r2SCAN meta-GGA gives F-43m InAs containing 5.6×10²⁰ cm⁻³ of Tl_In defects (3.12% of In sites) (periodically arranged neutral dopants, cell fixed to the undoped r2SCAN+rVV10 one) (remark: not checked against measurements) a mean linear strain ε_lin if the fixed-cell constraint were released of 0.072 %, a linear lattice strain per unit dopant concentration of 1.30 Å³ and a theoretical ΔE_g from dopant-induced strain only of -0.012 eV. r2SCAN meta-GGA gives InGaZnO4:Ge (R3m, 25% substitution on the Zn site, [Ge] = 3.1×10²¹ cm⁻³) (crystal with separate Ga and Zn layers, periodically repeated neutral dopants, lattice parameters fixed at the undoped r2SCAN values) (remark: not checked against measurements) a mean linear strain ε_lin if the fixed-cell constraint were released of 0.791 %, a c-axis lattice strain upon cell relaxation of 1.133 %, a relative linear expansion perpendicular to c expected on cell optimization of 0.620 %, a linear lattice strain per unit dopant concentration of 2.58 Å³ and a theoretical ΔE_g from dopant-induced strain only of -0.100 eV. r2SCAN meta-GGA gives ZnO (P63mc) with La on 2.78% of the Zn sites (1.2×10²¹ cm⁻³) (periodic array of neutral dopants, at the undoped r2SCAN lattice) (remark: not checked against measurements) a mean linear strain ε_lin if the fixed-cell constraint were released of 0.688 %, a c-axis lattice strain upon cell relaxation of 0.544 %, a relative linear expansion perpendicular to c expected on cell optimization of 0.760 %, a linear lattice strain per unit dopant concentration of 5.85 Å³ and a theoretical ΔE_g from dopant-induced strain only of -0.028 eV. r2SCAN meta-GGA gives InP (F-43m) with 6.25% of the In atoms replaced by Mg (1.2×10²¹ cm⁻³) (periodic neutral dopants, pristine r2SCAN+rVV10 cell) (remark: not checked against measurements) a mean linear strain ε_lin if the fixed-cell constraint were released of -0.145 %, a linear lattice strain per unit dopant concentration of -1.18 Å³ and a theoretical ΔE_g from dopant-induced strain only of 0.025 eV. r2SCAN meta-GGA gives tin-doped P6₃mc GaN with 1.39% substitution on the gallium sublattice (6.1×10²⁰ dopant atoms/cm³) (periodic dopants in the neutral charge state, lattice vectors of the r2SCAN-relaxed undoped host) (remark: not checked against measurements) a mean linear strain ε_lin if the fixed-cell constraint were released of 0.236 %, a c-axis lattice strain upon cell relaxation of 0.285 %, a relative linear expansion perpendicular to c expected on cell optimization of 0.211 %, a linear lattice strain per unit dopant concentration of 3.86 Å³ and a theoretical ΔE_g from dopant-induced strain only of -0.050 eV. r2SCAN meta-GGA predicts that InAs (F-43m) with 6.25% of the In atoms replaced by Be (1.1×10²¹ cm⁻³) (periodic neutral dopants, pristine r2SCAN+rVV10 cell) (remark: not checked against measurements) has a mean linear strain ε_lin if the fixed-cell constraint were released of -0.977 %, a linear lattice strain per unit dopant concentration of -8.80 Å³ and a theoretical ΔE_g from dopant-induced strain only of 0.161 eV. r2SCAN meta-GGA predicts that InP (F-43m) with Si on 3.12% of the P sites (6.1×10²⁰ cm⁻³) (periodic array of neutral dopants, at the undoped r2SCAN+rVV10 lattice) (remark: not checked against measurements) has a mean linear strain ε_lin if the fixed-cell constraint were released of 0.078 %, a linear lattice strain per unit dopant concentration of 1.27 Å³ and a theoretical ΔE_g from dopant-induced strain only of -0.014 eV. r2SCAN meta-GGA predicts that β-Ga2O3 (C2/m) with Si on 1.67% of the Ga sites (6.3×10²⁰ cm⁻³) (periodic array of neutral dopants, site beside 4 O, at the undoped r2SCAN lattice) (remark: not checked against measurements) has a mean linear strain ε_lin if the fixed-cell constraint were released of 0.042 %, a lattice strain along a if the cell were freed of 0.185 %, a lattice strain along b if the cell were freed of -0.030 %, a lattice strain normal to a and b if the cell were freed of -0.028 %, a linear lattice strain per unit dopant concentration of 0.66 Å³ and a theoretical ΔE_g from dopant-induced strain only of -0.010 eV. r2SCAN meta-GGA predicts that GaN:Zn (P63mc, [Zn] = 2.7×10²¹ cm⁻³, 6.25% of Ga sites) (periodic dopants in the neutral charge state, lattice vectors of the r2SCAN-relaxed undoped host) (remark: not checked against measurements) has a mean linear strain ε_lin if the fixed-cell constraint were released of 0.087 %, a c-axis lattice strain upon cell relaxation of 0.281 %, a relative linear expansion perpendicular to c expected on cell optimization of -0.010 %, a linear lattice strain per unit dopant concentration of 0.32 Å³ and a theoretical ΔE_g from dopant-induced strain only of -0.027 eV. r2SCAN meta-GGA predicts that GaAs (F-43m) with Si on 3.12% of the Ga sites (6.9×10²⁰ cm⁻³) (periodic array of neutral dopants, at the undoped r2SCAN lattice) (remark: rough, as the carriers share unlike valleys) has a mean linear strain ε_lin if the fixed-cell constraint were released of 0.107 % and a linear lattice strain per unit dopant concentration of 1.55 Å³. r2SCAN meta-GGA gives a 3C-SiC crystal (F-43m) with 1.8×10²¹ antimony atoms per cubic centimeter incorporated on 3.7% of its carbon sites (periodic dopants in the neutral charge state, lattice vectors of the r2SCAN-relaxed undoped host) (remark: not checked against measurements) a mean linear strain ε_lin if the fixed-cell constraint were released of 1.386 %, a linear lattice strain per unit dopant concentration of 7.73 Å³ and a theoretical ΔE_g from dopant-induced strain only of 0.027 eV. r2SCAN meta-GGA predicts that SiGe (F-43m) with P on 1.56% of the Ge sites (3.7×10²⁰ cm⁻³) (ordered alloy, periodic array of neutral dopants, at the undoped r2SCAN lattice) (remark: not checked against measurements) has a mean linear strain ε_lin if the fixed-cell constraint were released of -0.092 %, a linear lattice strain per unit dopant concentration of -2.51 Å³ and a theoretical ΔE_g from dopant-induced strain only of -0.004 eV. r2SCAN meta-GGA gives β-Ga2O3 (space group C2/m) doped with 6.3×10²⁰ cm⁻³ Zr substituting for 1.67% of the Ga (periodic array of neutral dopants, site beside 6 O, at the undoped r2SCAN lattice) (remark: not checked against measurements) a mean linear strain ε_lin if the fixed-cell constraint were released of 0.317 %, a lattice strain along a if the cell were freed of 0.380 %, a lattice strain along b if the cell were freed of 0.323 %, a lattice strain normal to a and b if the cell were freed of 0.247 %, a linear lattice strain per unit dopant concentration of 4.99 Å³ and a theoretical ΔE_g from dopant-induced strain only of -0.076 eV. r2SCAN+rVV10 gives N-doped 2H-WSe2 (P63/mmc) with 1.56% of Se sites substituted (5.0×10²⁰ cm⁻³) (charge-neutral periodic doped supercell of the layered bulk, at the pristine r2SCAN+rVV10 lattice parameters) (remark: not checked against measurements) a mean linear strain ε_lin if the fixed-cell constraint were released of -0.140 %, a c-axis lattice strain upon cell relaxation of -0.121 %, a relative linear expansion perpendicular to c expected on cell optimization of -0.149 %, a linear lattice strain per unit dopant concentration of -2.78 Å³ and a theoretical ΔE_g from dopant-induced strain only of -0.004 eV. r2SCAN meta-GGA gives InP (F-43m) with Ge on 3.7% of the In sites (7.3×10²⁰ cm⁻³) (periodic array of neutral dopants, at the undoped r2SCAN+rVV10 lattice) (remark: not checked against measurements) a mean linear strain ε_lin if the fixed-cell constraint were released of -0.102 %, a linear lattice strain per unit dopant concentration of -1.41 Å³ and a theoretical ΔE_g from dopant-induced strain only of 0.018 eV. r2SCAN meta-GGA gives InP:Be (F-43m, N_Be = 7.3×10²⁰ cm⁻³, 3.7% of In sites) (periodic neutral dopants, pristine r2SCAN+rVV10 cell) (remark: not checked against measurements) a mean linear strain ε_lin if the fixed-cell constraint were released of -0.578 %, a linear lattice strain per unit dopant concentration of -7.96 Å³ and a theoretical ΔE_g from dopant-induced strain only of 0.101 eV. r2SCAN+rVV10 gives P-doped 2H-WS2 (P63/mmc) with 2.08% of S sites substituted (7.7×10²⁰ cm⁻³) (charge-neutral periodic doped supercell of the layered bulk, at the pristine r2SCAN+rVV10 lattice parameters) (remark: not checked against measurements) a mean linear strain ε_lin if the fixed-cell constraint were released of -0.162 %, a c-axis lattice strain upon cell relaxation of -0.845 %, a relative linear expansion perpendicular to c expected on cell optimization of 0.180 %, a linear lattice strain per unit dopant concentration of -2.11 Å³ and a theoretical ΔE_g from dopant-induced strain only of -0.046 eV. r2SCAN meta-GGA predicts that InGaZnO4 (R3m) with Sn on 6.25% of the Ga sites (7.7×10²⁰ cm⁻³) (crystal with Ga and Zn in separate layers, periodic array of neutral dopants, at the undoped r2SCAN lattice) (remark: not checked against measurements) has a mean linear strain ε_lin if the fixed-cell constraint were released of 0.312 %, a c-axis lattice strain upon cell relaxation of 0.218 %, a relative linear expansion perpendicular to c expected on cell optimization of 0.358 %, a linear lattice strain per unit dopant concentration of 4.06 Å³ and a theoretical ΔE_g from dopant-induced strain only of -0.034 eV. r2SCAN+rVV10 predicts that P-doped 2H-MoSe2 (P63/mmc) with 1.56% of Se sites substituted (5.0×10²⁰ cm⁻³) (charge-neutral periodic doped supercell of the layered bulk, at the pristine r2SCAN+rVV10 lattice parameters) (remark: not checked against measurements; rough, as the carriers share unlike valleys) has a mean linear strain ε_lin if the fixed-cell constraint were released of -0.152 %, a c-axis lattice strain upon cell relaxation of -0.617 %, a relative linear expansion perpendicular to c expected on cell optimization of 0.081 %, a linear lattice strain per unit dopant concentration of -3.00 Å³ and a theoretical ΔE_g from dopant-induced strain only of -0.032 eV. r2SCAN meta-GGA predicts that InP:Te (F-43m, N_Te = 7.3×10²⁰ cm⁻³, 3.7% of P sites) (periodic neutral dopants, pristine r2SCAN+rVV10 cell) (remark: not checked against measurements; rough, as the carriers share unlike valleys) has a mean linear strain ε_lin if the fixed-cell constraint were released of 0.618 %, a linear lattice strain per unit dopant concentration of 8.51 Å³ and a theoretical ΔE_g from dopant-induced strain only of -0.108 eV. r2SCAN meta-GGA predicts that a 3C-SiC crystal (F-43m) with 1.8×10²¹ germanium atoms per cubic centimeter incorporated on 3.7% of its silicon sites (periodic dopants in the neutral charge state, lattice vectors of the r2SCAN-relaxed undoped host) (remark: not checked against measurements) has a mean linear strain ε_lin if the fixed-cell constraint were released of 0.185 %, a linear lattice strain per unit dopant concentration of 1.03 Å³ and a theoretical ΔE_g from dopant-induced strain only of 0.004 eV. r2SCAN meta-GGA predicts that 4H-SiC (P63mc) with In on 2.78% of the Si sites (1.3×10²¹ cm⁻³) (periodic array of neutral dopants, site beside 4 C (hexagonal), at the undoped r2SCAN lattice, site symmetry 3m) (remark: not checked against measurements; another form is close in energy, and other methods may prefer it) has a mean linear strain ε_lin if the fixed-cell constraint were released of 0.469 %, a c-axis lattice strain upon cell relaxation of 0.596 %, a relative linear expansion perpendicular to c expected on cell optimization of 0.405 %, a linear lattice strain per unit dopant concentration of 3.49 Å³ and a theoretical ΔE_g from dopant-induced strain only of -0.009 eV. r2SCAN meta-GGA gives InAs:Sn (F-43m, N_Sn = 5.6×10²⁰ cm⁻³, 3.12% of In sites) (periodic neutral dopants, pristine r2SCAN+rVV10 cell) (remark: not checked against measurements; rough, as the carriers share unlike valleys) a mean linear strain ε_lin if the fixed-cell constraint were released of 0.182 %, a linear lattice strain per unit dopant concentration of 3.27 Å³ and a theoretical ΔE_g from dopant-induced strain only of -0.030 eV.